According to PBEsol, a CrNi2(001) slab in I4/mmm, no. 139 (21.3 Å thick) has a vacuum work function of 4.6 eV.
At the Hartree-Fock level, the V_Sc^0 defect in RbScTe2 in P63/mmc, no. 194 (32-atom host supercell) (remark: doubtful: the k-mesh, or the interpolation on it, may be too coarse) shows a M_tot per cell of 0.500 Bohr magnetons and a maximum atom-resolved spin moment of 0.081 Bohr magnetons.
At the r2SCAN level, an Y6Bi3TeSe2(010) slab in C2/m, no. 12 (12.8 Å thick) shows a DOS within ~0.2 eV of E_F of 0.501 states/eV per atom.
According to PBEsol, the V_F^0 defect (2-fold site) in CsMgTlF4 in I4mm, no. 107 (35-atom host supercell) has a M_tot per cell of 1 Bohr magnetons and a maximum atom-resolved spin moment of 0.030 Bohr magnetons.
According to HSEsol, a MgScNi(110) slab in P4/mmm, no. 123 (9.0 Å thick) has a calculated E_g of 0.0 eV.
At the HSE06 level, the B_C defect (next to 3 Nb and 3 W) in ordered Ta1.5Nb1.5WC2 in P3m1, no. 156 (1/16 substitution) shows a DOS within ~0.4 eV of E_F of 0.279 states/eV per atom.
According to r2SCAN+rVV10, the Ag_Ni defect in trirutile-type NiTa2O6 (1/4 substitution) (remark: doubtful: the moment doesn't fit the electron count, so bands are partly filled on this k-mesh) has a M_tot per cell of 6.333 Bohr magnetons and a maximum atom-resolved spin moment of 1.695 Bohr magnetons.
At the HSE06 level, a Zr2TiN2(001) slab in C2/m, no. 12 (11.3 Å thick) (remark: doubtful: it includes the strain energy of another functional's geometry) shows a γ_surf of 2.3 J/m2.